Mo3B (space group Cmcm) | DFT-LDA | reflectivity at 58.4 nm (TDDFT): 39.7 % | reflectivity at 30.4 nm (TDDFT): 4.46 % | TDDFT absorption depth at 58.4 nm: 5.7 nm | TDDFT absorption depth at 30.4 nm: 5.7 nm
NbRu3B (space group Pm-3m) | DFT-LDA | reflectivity at 58.4 nm (TDDFT): 33.6 % | reflectivity at 30.4 nm (TDDFT): 2.08 % | TDDFT absorption depth at 58.4 nm: 5.3 nm | TDDFT absorption depth at 30.4 nm: 13.8 nm